Computed values

Crystal	Symmetry	System	Method	Result
BaAl$_2$Si$_2$	Pnma	electrons	HSE06 + SOC	Seebeck coefficient α for a doping density of 1e+18/cm³ at 900 K -11 uV/K; Seebeck coefficient α for a doping density of 1e+19/cm³ at 900 K -14 uV/K; Seebeck coefficient α for a doping density of 1e+20/cm³ at 900 K -40 uV/K; Seebeck coefficient α for a doping density of 1e+21/cm³ at 900 K -47 uV/K
Na$_2$Mg$_2$RuH$_8$	Pbam	holes	HSE06 + SOC	Seebeck coefficient α for a doping density of 1e+18/cm³ at 600 K 744 uV/K; Seebeck coefficient α for a doping density of 1e+19/cm³ at 600 K 545 uV/K; Seebeck coefficient α for a doping density of 1e+20/cm³ at 600 K 347 uV/K; Seebeck coefficient α for a doping density of 1e+21/cm³ at 600 K 152 uV/K
barium fluorozirconate (BaZrF$_6$)	Cmme	-	r2SCAN	frequency of the strongest IR mode 460 cm⁻¹; maximum IR mode intensity 696 km/mol; infrared intensity sum 2709 km/mol; largest ω$_{LO}$ among the polar modes 594 cm⁻¹
CuInCr4Se8	F-43m	-	r2SCAN	pressure derivative of the highest mode frequency 5.6 cm-1/GPa; −d ln ω$_{max}$/d ln V 1.44; minimum Grüneisen coefficient of vibrational modes with wavenumbers of at least 50 cm-1 -0.2; B$_0$ 75 GPa
Ba2Sr2As2O	I4/mmm	electrons	HSE06 + SOC	Seebeck coefficient α for a doping density of 1e+18/cm³ at 600 K -440 uV/K; Seebeck coefficient α for a doping density of 1e+19/cm³ at 600 K -248 uV/K; Seebeck coefficient α for a doping density of 1e+20/cm³ at 600 K -93 uV/K
lead bromide chloride (PbBrCl)	Pnma	-	HSE06	clamped-ion dielectric permittivity ε(∞) 5.27; refraction index 2.30; optical anisotropy Δn 0.058; normal-incidence reflectivity from ε$_∞$ 0.155; electronic polarizability α$_e$ 11.4 Å³ per formula unit
Rb$_3$NaMo$_2$O$_8$	P-3m1	-	r2SCAN	ΔE$_{hull}$ 0.0 meV per atom; energy of cohesion 4.93 eV per atom; D$_{calc}$ 3.88 g/cc
dizirconium silicide (Zr$_2$Si)	I4/mcm	-	r2SCAN	mean on-site force constant Φ$_{ii}$ of Zr 165 N/m; mean on-site force constant Φ$_{ii}$ of Si 152 N/m